Calculated properties

Cp2MoH2/purge/HCHO/purge sequence for thermal ALD of Mo on Mo(110), doses: 10 Pa for 2 s then 100 Pa for 10 s, with 5 s purges; a mean-field microkinetic model on RPBE//rev-vdW-DF2 (worse than guessing on published processes) (remark: this model missed its lab check; the model has no sink for the precursor's carbon, so any that stays limits growth; saturation is unsure, as dense layers rebuild the surface; no growth of Mo, with solid C favoured; that may be false, as this functional puts deposition too far uphill); net Mo growth per cycle (100 °C): 0.00 atoms/nm²; net Mo growth per cycle (200 °C): 0.00 atoms/nm²; net Mo growth per cycle (300 °C): 0.00 atoms/nm²; net Mo growth per cycle (400 °C): 0.00 atoms/nm²